{"compound": "SbO(PO4)", "space_group": "P4/n", "method": "DD-RSH-CAM with spin-orbit coupling", "calculated band gap [eV]": 6.15}
{"compound": "SnIr2Te2Se", "space_group": "P21", "system": "(001) surface", "method": "RPBE", "adsorption energy of C by RPBE [eV]": 3.60}
{"compound": "monoclinic MgInAlSiO6", "space_group": "P21, monoclinic", "method": "DD-RSH-CAM with spin-orbit coupling", "calculated band gap [eV]": 7.10}
{"compound": "cubic ordered Na0.75Li0.25F", "space_group": "Pm-3m, cubic", "method": "HSEsol", "calculated least direct gap [eV]": 8.94, "density [g/cm³]": 2.82, "energy above competing phases [meV/atom]": 55}